crystal & symmetry & system & theory & remark & result \\
\hline
amorphous In-Ga-Zn oxide (In:Ga:Zn = 2:1:2) & - & O atom (bonded to 2 Ga and 1 Zn; 2.52 Å from the defect) at an O vacancy (charge +2; the missing O was bonded to 2 In and 1 Zn; nearest metals In at 2.2 Å, In at 2.3 Å, Zn at 2.5 Å, Zn at 2.9 Å and Ga at 3.5 Å) & r2SCAN meta-GGA & such values missed their lab check; a learned potential made the glass & ¹⁷O quadrupolar coupling constant C_Q 5.31 MHz; η$_{Q}$ 0.45 \\
SiO$_{2}$(101) (α-cristobalite, 4.9 single silanols/nm²) & - & gain peak (mostly the antisymmetric deformation of CH3 bonded to Mo) in the infrared difference spectrum (after less before, reacting groups only, field normal to the surface, 20 cm-1 line width) of the step O-MoCl4* + AlMe3 → O-MoMeCl3* + AlMe2Cl (earlier: MoCl5 binds at O-H and loses Cl as HCl), 1.6 nm² supercell & r2SCAN+rVV10 & not checked against measurements; the product may have lower forms & increase in I$_{IR}$ per cell, reported as one line of the same peak amplitude 3.5 km/mol \\
hydroxylated monoclinic HfO2(-111), with 2.3 terminal OH and 2.3 bridging OH per nm² & - & O atom (bonded to C, and to Hf of the surface; accepting an H bond from O) of intact adsorbed 2,2,6,6-tetramethyl-3,5-heptanedione (enol), coverage 0.57 per nm² & r2SCAN ΔSCF on r2SCAN+rVV10 geometries & its lab check passed, but had no case like this; at best metastable, as a reacted form is lower & binding energy E$_{b}$ of the oxygen 1s level with respect to the vacuum level of the surface without adsorbates (calibrated to one measured line) 537.35 eV; ΔBE(O 1s) vs. the substrate peak 2.14 eV; initial-state contribution to the O 1s core-level shift relative to the substrate peak 1.50 eV; final-state contribution to the O 1s core-level shift relative to the substrate peak 0.64 eV \\
amorphous oxide of Ga and Zn in the atomic ratio 1:2 & - & O atom (neighbours Ga at 1.86 Å (which has 4 O), Ga at 1.98 Å (5 O), Zn at 2.02 Å (3 O); 2.98 Å from the defect) at an O vacancy holding one H (charge 0; as H on metal; the missing O was bonded to 1 Ga and 3 Zn; nearest metals Ga at 2.0 Å, Zn at 2.0 Å, Zn at 2.3 Å, Zn at 2.4 Å and Ga at 3.6 Å) & LAK on r2SCAN geometries & not checked against measurements; a learned potential made the glass; this form is never the stable one in HSE06 & ¹⁷O isotropic hyperfine coupling constant -53.5 MHz; principal ¹⁷O hyperfine coupling constant of smallest magnitude -43.6 MHz; principal ¹⁷O HFCC (middle in magnitude) -44.0 MHz; ¹⁷O HFC tensor principal value of greatest magnitude -72.7 MHz \\
hexagonal TaN (tantalum(III) nitride) & P$\bar{6}$2m, no. 189 & point defect $\mathrm{Fe_{Ta}}$, most favorable crystallographically distinct site & RPBE on r2SCAN geometries & not checked against measurements; may not be converged with the cell's size & defect formation energy of dissolved Fe, chemical potentials fixed by bulk Fe and bulk Ta 2.27 eV \\
monoclinic zirconium(IV) oxide & P2$_{1}$/c, no. 14 & point defect $\mathrm{Ni_{Zr}}$, spin state with total moment 1 μB for defect charge -1 and 2 μB for defect charge -2 & r2SCAN meta-GGA & - & mass-weighted structural difference ΔQ = (Σ m$_{i}$ ΔR_i²)^½ between charge states -1 and -2 1.97 amu^½ Å; maximum ionic displacement between the -1 and -2 charge states 0.23 Å \\
HBr-adsorbed a-Al$_{2}$O$_{3}$ (0.9 HBr/nm², initially bare surface) & - & surface unit cell of 1.11 nm² & HSE06//r2SCAN+rVV10 & a rebuilt layer, which a real surface needn't reach; one patch of a glass that a learned potential made & highest occupied state of the slab's upper half relative to the vacuum level -7.71 eV; E$_{CBM}$ − E$_{vac}$ for the slab's top half -2.89 eV \\
4H-SiC & P63mc & Al on Si's site next to Sc on Si's site, 4H polytype, charge -1, spin 1/2, on the hexagonal site of Si and the quasi-cubic site of Si, about Cs symmetry, nucleus: Sc with 4 C at 2.09 to 2.17 Å, part of the defect, 2.14 Å from the atom with the most spin & DD-PBE0 on HSE06 geometries & transition-metal guests' couplings missed their lab check & isotropic ⁴⁵Sc hyperfine coupling constant A$_{iso}$ 57.4 MHz; axial ⁴⁵Sc HFC parameter b (A$_{∥}$ = A$_{iso}$ + 2b) 31.9 MHz \\
amorphous In-Ga-Zn oxide (In:Ga:Zn = 5:1:3) & - & O atom (bonded to 4 In; 3.88 Å from the defect) at interstitial H (charge +1; as a hydroxyl; nearest metals In at 2.6 Å, In at 2.6 Å, In at 2.7 Å, In at 2.7 Å and In at 2.8 Å) & HSE06 on r2SCAN geometries & such values missed their lab check; a learned potential made the glass; the sign means little, as η is near 1 & ¹⁷O quadrupolar coupling constant C_Q -1.06 MHz \\
Cl-terminated Si$_{0.5}$Ge$_{0.5}$(100)-(2×1) (one Cl per dimer atom) & - & O atom (bonded to Ru, and to Si of the surface; one of 2 alike) of intact adsorbed RuO4, surface concentration Γ = 0.82 nm⁻² & r2SCAN on r2SCAN+rVV10 geometries & one random arrangement of the alloy; at best metastable, as a reacted form is lower; a bond of the surface opens; less sure, as electrons probably drifted into a level that the hole pulls down & Bader charge of O with the core hole (hole charge included) -0.77 e; ΔN$_{Bader}$ of the adsorbate (core-hole state minus ground state, overestimates charge transfer) 0.31 \\
NbAl3 & I4/mmm & dissolved Mg, rich limits set by the pure elements or spontaneous vacancies, ignoring other compounds & PBEsol on r2SCAN geometries & the same calculation in r2SCAN missed its lab check & activation energy for Al-vacancy-mediated diffusion at equilibrium under Nb-rich conditions, referenced to the most stable site 2.74 eV; activation energy for Al-vacancy-mediated diffusion at equilibrium under Al-rich conditions, referenced to the most stable site 3.31 eV \\
the second transition state in the aqueous cleavage of the Ge-Ge bond of Ge(GeH3)2(OH)-GeH3 (a cluster model of germanium) by OH⁻ with N(CH3)4⁺ & - & 3 further explicit waters, etchant at 1 mol/L, its parts already together, direct path with no adduct; at this point: H transfer & ωB97M-V/SMD//B3LYP-D4 & - & intrinsic atomic orbital (IAO) charge on the Ge center 0.89 e; IAO charge q(Ge) of the leaving atom -0.07 e \\
O vacancy in the near-interface region of amorphous Al$_{2}$O$_{3}$ on (001)-oriented bixbyite In$_{2}$O$_{3}$ & - & depth 4.8 Å in bixbyite In$_{2}$O$_{3}$ (from interface 2), 4-fold In-coordinated site & r2SCAN meta-GGA & one site in one model; not converged with the cell's size; the same calculation in HSE06 missed its lab check & effective correlation energy U for defect charge q = +1 0.16 eV \\
wurtzite AlN with Ca on 16.7% of the cation sites and Zr on 16.7% of the cation sites & - & (0001) film at -3% biaxial strain, one quasi-random Al32Ca8Zr8N48 cell, lowest unconstrained path found for polarization reversal in 48 formula units & HSE06 on r2SCAN+rVV10 geometries & not checked against measurements & polarization reversal barrier 33.0 meV per formula unit \\
amorphous oxide of In and Zn in the atomic ratio 1:1 & - & O atom (bonded to 4 Zn; 2.55 Å from the defect) at an O vacancy with one H 2.2 Å away (charge -1; as H on metal; the missing O was bonded to 2 In and 1 Zn; the metals nearest to the vacant site are Zn at 1.7 Å, In at 1.7 Å, In at 1.9 Å, Zn at 3.1 Å and Zn at 3.5 Å) & r2SCAN meta-GGA & not checked against measurements; a learned potential made the glass; it may ionize in a larger cell; metals trap two of the electrons, and in HSE06 such forms are almost never as stable as charge +1; without the cell's charged background, about 0.2 eV higher per unit of positive charge; with the core hole its sign may differ & initial-state ΔBE(O 1s) vs. the O mean in the defect-free film 0.32 eV; initial-state contribution to the O 1s binding energy shift, referenced to the same atom with no defect present -0.07 eV \\
bare Mo(110) & - & band of the C-C stretch of CH3 bonded to C (one mode per cell) at the reacting site before the step Et* + H* → C2H6 (earlier: C2H6 dissociates at a bond to H), 1.1 nm² cell & rev-vdW-DF2 & such values missed their lab check in r2SCAN+rVV10 & harmonic vibrational wavenumber ν̃ 950 1/cm \\
cubic yttrium sesquioxide & - & $\mathrm{Ag_{i}}$ diffusion, path: the lowest for long-range travel, charge +1 & r2SCAN meta-GGA & a rival form or path lies close; not checked against measurements & lowest principal value of the elastic dipole difference, saddle point minus orientation-averaged ground state (positive = expansive) -6.8 eV; intermediate principal value of the saddle-point elastic dipole tensor relative to the orientation-averaged ground state (positive = expansive) 4.3 eV; max. principal value of the migration dipole tensor, transition state minus orientational average of the ground state (> 0 for expansion) 7.1 eV \\
the gas-phase dissociative electron attachment e⁻ + AlCl2(hmds) → AlCl(hmds) + Cl⁻ & - & hmds: bis(trimethylsilyl)amido & ωB97M-V//ωB97X-D3(BJ) & not checked against measurements & E$_{th}$ (thermochemical, 0 K) 1.66 eV \\
amorphous oxide of In and Zn in the atomic ratio 1:2 & - & O atom (bonded to 2 In and 2 Zn; 2.72 Å from the defect) at an O vacancy with one H 3.9 Å away (charge -1; as H on metal; the missing O was bonded to 1 In and 3 Zn; the metals nearest to the vacant site are In at 1.7 Å, Zn at 1.8 Å, In at 2.4 Å, In at 2.5 Å and Zn at 3.2 Å) & r2SCAN meta-GGA & not checked against measurements; a learned potential made the glass; it may ionize in a larger cell; metals trap two of the electrons, and in HSE06 such forms are almost never as stable as charge +1; includes a lasting rearrangement of the glass; without the cell's charged background, about 0.2 eV higher per unit of positive charge; with the core hole its sign may differ & initial-state ΔBE(O 1s) vs. the O mean in the defect-free film 0.37 eV; initial-state contribution to the O 1s binding energy shift, referenced to the same atom with no defect present 0.43 eV \\
rutile germanium(IV) oxide & P4$_{2}$/mnm, no. 136 & $\mathrm{As_{Ge}}$–$\mathrm{Si_{Ge}}$ pair, charge -1, C2v symmetry, atom: the defect's Si, with 6 O as neighbours & r2SCAN meta-GGA & - & Einstein frequency along the stiffest axis (all other atoms fixed) 595 1/cm; ν̃_E (intermediate-stiffness axis, all other atoms fixed) 524 1/cm; Einstein wavenumber along the softest principal axis (all other atoms fixed) 364 1/cm \\
rock-salt magnesium monoxide & - & $\mathrm{Na_{Mg}}$–$\mathrm{Na_{Mg}}$ pair, charge -1, spin 1/2, about C2v symmetry, nucleus: O with 4 Mg at 2.00 to 2.07 Å and 2 Na at 2.21 Å, 3.37 Å from the atom with the most spin & DD-PBE0 on HSE06 geometries & HSE06, which gave the structure, may spread the hole too far & isotropic hyperfine parameter a for ¹⁷O -1.95 MHz; ¹⁷O anisotropic hfi parameter (A∥ − a)/2 -3.15 MHz; oxygen-17 quadrupole coupling constant (QCC) -1.00 MHz; atomic spin population (Voronoi partitioning) 0.017 electrons \\
reaction SiCH3* → CH3* + Si* on Si-terminated IrSi(011) (axes b < a < c) precovered with 12.7 Si per nm² & - & 1.57 nm² surface supercell & RPBE//rev-vdW-DF2 & - & difference in gas-referenced transition-state energy between the covered and clean surfaces (covered − clean) 0.93 eV \\
amorphous In-Ga-Zn oxide (In:Ga:Zn = 2:3:1) & - & O atom (neighbours Zn at 1.91 Å (which has 4 O), In at 2.09 Å (5 O), In at 2.11 Å (5 O); 2.46 Å from the defect) at an O vacancy (charge 0; the missing O was bonded to 2 In and 1 Ga; nearest metals Ga at 1.5 Å, In at 1.7 Å, In at 2.5 Å, Ga at 2.8 Å and Zn at 3.1 Å) & r2SCAN meta-GGA & such values missed their lab check; a learned potential made the glass & ¹⁷O quadrupolar coupling constant C_Q 4.95 MHz; η$_{Q}$ 0.45 \\
amorphous In-Ga-Zn oxide (In:Ga:Zn = 1:3:6) & - & O atom (bonded to 1 Ga and 2 Zn at 1.85 to 1.97 Å) (the higher in coupling of 2 such), defect-free, quenched sample 6 & LAK on r2SCAN geometries & such values missed their lab check; a learned potential made the glass & ¹⁷O quadrupolar coupling constant C_Q 4.10 MHz \\
TiSi2 & Cmcm & Sc migration by the vacancy mechanism, on Ti's site, paired with a vacancy of Ti, axes a < c < b & RPBE on r2SCAN geometries & not checked against measurements; an upper bound; activation energies built on it missed their lab check & energy barrier for migration parallel to [001] 4.78 eV; upper bound on the migration barrier within the (010) plane 5.22 eV; upper bound on the 3D migration barrier 6.14 eV; E$_{saddle}$,max (solute hops) − E$_{min}$ (solute–vacancy pair) 4.24 eV \\
wurtzite GaN & P63mc & As on N's site next to F on N's site, charge +1, spin 1/2, about C1 symmetry, nucleus: Ga with 2 N at 1.92 Å and 1 As at 2.28 Å, with the most spin & PBEsol on HSE06 geometries & this charge is never the stable one; the isotropic part lacks core polarization & isotropic hyperfine parameter a(⁶⁹Ga) 1169 MHz; dipolar hyperfine coupling T(⁶⁹Ga) (A∥ = A$_{iso}$ + 2T) 75.9 MHz \\
diamond cubic Si & Fd-3m & Au on Si's site next to Ge on Si's site, charge +1, spin 1, about Cs symmetry, nucleus: Si with 4 Si at 2.35 to 2.36 Å, 5.95 Å from the atom with the most spin, mean of 2 alike & PBEsol on HSE06 geometries & the ground state is unsure & atomic spin population (Voronoi partitioning) 0.034 electrons \\
amorphous In-Ga-Zn-O (In:Ga:Zn = 1:2:1) & - & O atom (bonded to 1 Ga and 2 Zn at 1.80 to 1.93 Å), defect-free, melt-quenched sample 6 & LAK on r2SCAN geometries & such values missed their lab check; a learned potential made the glass & ¹⁷O quadrupolar coupling constant C_Q 4.84 MHz \\
Mo_Ti in TiSi(210) (Si/Ti-terminated, site depth 0.4 Å) & - & axis convention b < c < a & RPBE on rescaled rev-vdW-DF2 geometries & the same calculation in rev-vdW-DF2 missed its lab check on pure metals & substitution energy of Mo for Ti relative to bulk Mo and bulk Ti 0.66 eV; segregation energy ΔE$_{seg}$ referenced to a like site 5.1 Å beneath the surface (negative values favour this site) -0.21 eV \\
tetragonal Nb$_{4}$N$_{3}$ & I4/mmm, no. 139 & bound F–vacancy pair, with the vacancy on the Nb site,, energetically preferred Nb site, 5 Nb and 12 N in the coordination shell of F & PBEsol on rescaled r2SCAN geometries & not checked against measurements; the lowest interstitial has a host atom off its site, which may take a high barrier to reach & vacancy trapping energy of interstitial fluorine neglecting zero-point energy (positive when trapping is favorable) 1.75 eV; F–vacancy binding energy (relative to interstitial F, positive for attraction, with r2SCAN ZPE correction) 1.75 eV \\
dangling bond on a Ga atom bonded to three N, with F added, near the interface of SiO$_{2}$ on GaN(1$\bar{1}$00) & - & 0.6 angstroms inside the GaN from interface 1 & r2SCAN meta-GGA & one site in one model; the site was built around H, so may be tight; a lower structure may be missing; not checked against measurements & passivation energy referenced to molecular F$_{2}$ (negative = exothermic, E$_{F}$ at mid-gap of GaN) -3.39 eV; reaction energy for defect + HF → passivated defect + 1/2 H$_{2}$ (negative if exothermic), Fermi level at midgap of GaN -0.57 eV \\
transition state for diffusion of F into the Ni-terminated δ-Ni2Si(100) surface & - & axes b < a < c, 1.9 F atoms/nm², between its most stable site on the surface and that up to 2.15 Å deep & rev-vdW-DF2 & the saddle leads to a state with a displaced host atom & signed vertical distance of F above the clean slab's top atoms -1.72 Å; closest fluorine–silicon contact distance 1.85 Å; closest fluorine–nickel contact distance 2.20 Å; Bader charge of the fluorine atom -0.88 e \\